Simulation summary

Crystal, Symmetry, Case, Functional, Remark, Energy of cleavage [J/m2]
Bi2Sb2S3Te3, C2/m, "2D form, 2 layers", PBE+D3(BJ), -, 0.37
WV2MoO10, P-4, "2D form, 1 layer", PBE+D3(BJ), -, 0.61
MgSn5O6, Pmm2, "2D form, 2 layers", SevenNet-l3i5+D3(BJ) (machine-learned potential), -, 0.45
ZnIn2S4, P63mc, "sheet, 2 layers", PBE+D3(BJ), -, 0.66
InGaS2, R3m, "2D form, 2 layers", PET-MAD-S 1.6+D3(BJ) (machine-learned potential), -, 0.31
monoclinic InSe, C2/m, "2D form, 2 layers", r2SCAN+D3(BJ), -, 0.42
In6TeSSe4, Cm, "2D form, 1 layer", PBE+D3(BJ), -, 0.30
Sb2S3, R-3m, "2D form, 1 layer", PBE+D3(BJ), -, 0.35
rhombohedral Sb2Se3, R-3m, "sheet, 1 layer", LDA, doubtful: it includes the strain energy of another functional's geometry, 0.30
BeCl2, P-3m1, "sheet, 3 layers", PBEsol+D3(BJ), -, 0.31
GaTeCl, Pnnm, "2D form, 3 layers", PBE+D3(BJ), -, 0.27
rhombohedral Bi2Te3, R-3m, "2D form, 2 layers", r2SCAN+rVV10, -, 0.31